metallic silver (No. 225), gold on a lattice site, 1 of 27 replaced by PBE (remark: doubtful: the k-mesh, or the interpolation on it, may be too coarse) -> electronic density of states near the Fermi level (within about 0.4 eV) 0.297 states/eV per atom
Pt₄Ni₄Ge₃Si₅ (No. 6), substitutional iron on the nickel site (next to 4 Pt and 6 Si), 1 of 8 replaced by r2SCAN -> electronic density of states near the Fermi level (within about 0.4 eV) 0.254 states/eV per atom
Ca₂Si₃C (No. 155), neutral calcium vacancy (next to 2 C, 6 Ca and 12 Si), 24-atom supercell by r2SCAN -> electronic density of states near the Fermi level (within about 0.4 eV) 0.253 states/eV per atom
Co₄Ni₃PtB₄ (No. 38) by PBEsol (remark: doubtful: the average over energy may be far from the value at the Fermi level itself, and can even change the other way) -> electronic density of states near the Fermi level (within about 0.4 eV) 0.866 states/eV per atom, spin polarization around the Fermi energy -27.28 %
InB₃P₂Sb₂ (No. 6) by PBEsol -> electronic density of states near the Fermi level (within about 0.4 eV) 0.280 states/eV per atom
ZrTi₂N₃ (No. 164), neutral nitrogen vacancy (next to 6 Ti), 24-atom supercell by PBEsol -> electronic density of states near the Fermi level (within about 0.4 eV) 0.435 states/eV per atom
Cu₂SSe (No. 156), neutral selenium vacancy (site 3 of 3), 36-atom supercell by PBE -> electronic density of states near the Fermi level (within about 0.4 eV) 0.351 states/eV per atom
Zr₂AlN MAX phase, substitutional tin on the aluminum site, 1 of 8 replaced by LAK -> electronic density of states near the Fermi level (within about 0.4 eV) 0.352 states/eV per atom
Zr₂TaNbN₄ (No. 25), substitutional scandium on the zirconium site (site 1 of 2), with 12.5% scandium by LDA -> electronic density of states near the Fermi level (within about 0.4 eV) 0.348 states/eV per atom
TaNb₃N₄ (No. 187) by PBE -> electronic density of states near the Fermi level (within about 0.4 eV) 0.106 states/eV per atom
In2NAs (R3m), neutral H interstitial, under -2% of biaxial strain in the (0001) plane (on the ordered crystal's own axes), 28-atom cell by PBE -> electronic density of states near the Fermi level (within about 0.4 eV) 0.223 states/eV per atom
TiRuO4 (P-421m), N substituting for O (next to 1 Ru and 2 Ti), 6.25% N by PBE -> electronic density of states near the Fermi level (within about 0.4 eV) 0.524 states/eV per atom